ScInSi2O7 in Imma, -1% biaxial strain in the (001) plane by r2SCAN => hole mass (harmonic mean over directions) 1.139 m_e, energy relative to the unstrained cell 3.616 meV/atom, mean in-plane stress, positive in tension -5.789 GPa
V2MoO8 in Cmm2 by PBEsol => hole mass (harmonic mean over directions) 1.944 m_e
MgZnSe2 in Pmc21 by LDA => hole mass (harmonic mean over directions) 0.359 m_e
SnCs$_{2}$F$_{2}$Br$_{4}$ in C2/m, #12 by vdW-DF-cx (remark: doubtful) => hole mass (harmonic mean over directions) 1.128 m_e
Ca2AgCuS2F2 in P-4m2 by rSCAN => hole mass (harmonic mean over directions) 1.036 m_e
Rb2CaMgSb2 in P-4m2, +1% uniaxial strain along [001] by HSE06 (remark: doubtful) => hole mass (harmonic mean over directions) 0.788 m_e
SiSeO in P3$_{1}$, #144 by PBEsol => hole mass (harmonic mean over directions) 0.906 m_e, shear modulus (Hill average) 26.12 GPa, Young's modulus (Hill average) 64.82 GPa, elastic constant C11 66.00 GPa, elastic constant C12 23.75 GPa
strontium palladium oxide SrPdO$_{3}$ in P6$_{3}$/mmc, #194 by BEEF-vdW => hole mass (harmonic mean over directions) 2.323 m_e